formula; symmetry; system; method; remark; result; lab value
cadmium tin phosphide chalcopyrite; -; -; DFT-PBEsol; -; "min. optical phonon freq. at Γ (imag. as negative) 56.16 cm⁻¹; orientation-averaged phonon thermal conductivity at 300 K 17.29 W/m-K; 300 K lattice thermal conductivity (LTC) transverse to the c axis 17.18 W/m-K; c-axis lattice thermal conductivity at 300 K 17.53 W/m-K; average lattice thermal conductivity of the isotopically pure crystal at 300 K 18.22 W/m-K"; thermal conductivity 14 W/(m K) (chalcopyrite, 300 K)
CaCuGe; P63/mmc, hexagonal; -; DFT-PBEsol; -; c-axis resistivity–mean free path product 7.766 10⁻¹⁶ Ω m²; -
Li2TlSbO4; I-42m, tetragonal; -; DFT-HSE06; -; electron effective mass m* 0.91 m_0; -
Ti5W; P-1, triclinic; -; optB88-vdW; -; average DOS within approximately ±0.2 eV of the Fermi level 1.367 states/eV per atom; -
rock-salt CaSe; Fm-3m; -; DFT-PBEsol; -; "calculated density 3.897 g cm⁻³; mean distance to the closest neighbouring atom 2.938 Å; unit-cell parameter a 5.876 Å; avg. NN distance at the Ca site (6 neighbors) 2.938 Å"; density 3.806 g/cm³, a = 5.91 Å (rocksalt)
ordered In0.8Al0.2P; R3m, rhombohedral; -; PET-OMAD-S (machine-learned potential); -; "elastic stiffness constant C44 28.59 GPa; Poisson's ratio (Voigt–Reuss–Hill average) 0.295; estimated Vickers hardness (empirical correlation) 4.916 GPa; longitudinal wave velocity of the polycrystalline aggregate 5.061 km/s; transverse acoustic velocity v_T in polycrystalline form 2.729 km/s; elastic Debye temperature θ_D 312.9 K"; -
ZrCu2Ni2Ga; Imm2, orthorhombic; +0.5% isotropic strain within the (001) plane; DFT-PBEsol; -; atomic volume 13.1 Å³/atom; -
ordered Ta2W0.5Mo0.5; P4/mmm, tetragonal; -; PET-MAD-S 1.6 (machine-learned potential); without LO-TO splitting; ω_max(Γ) 195 cm⁻¹; -
ZrAuZn2; F-43m; -; DFT-PBEsol; -; bulk elastic modulus 133 GPa; -
Ba2AlSbO6; Fm-3m, cubic; -; PET-OMAD-S (machine-learned potential); without LO-TO splitting; ω_max(Γ) 701 cm⁻¹; -
W3Mo2Ru; P4/mmm, tetragonal; -; DFT-r2SCAN; -; atomic volume 15.5 Å³/atom; -
RbAu3S2; P-3m1; -; DFT-PBEsol; -; "elastic stiffness constant C13 9.42 GPa; elastic stiffness constant C33 13.58 GPa; elastic stiffness constant C44 6.95 GPa; Poisson's ratio (Voigt–Reuss–Hill average) 0.314; longitudinal wave velocity of the polycrystalline aggregate 1.673 km/s; transverse acoustic velocity v_T in polycrystalline form 0.870 km/s"; -
scheelite-type zirconium germanate; -; ε_biax = +4.5% in the (001) plane, all other strains zero; DFT-PBEsol; -; "min. optical phonon freq. at Γ (imag. as negative) 144.3 cm⁻¹; mean electronic dielectric constant ε_∞ 5.221; n_∞ (orientational average) 2.285; birefringence (n_e − n_o) -0.090"; -
Mg2Sn2P3As; C2; +0.75% biaxial strain in the (001) plane; DFT-HSE06; -; min. optical phonon freq. at Γ (imag. as negative) 84.86 cm⁻¹; -
Sr2NiCuAs2; P-6m2; -; HISS; -; bulk elastic modulus 69 GPa; -
CaH4O2BrCl; Imm2, orthorhombic; -; DFT-PBEsol; -; electron effective mass m* 0.46 m_0; -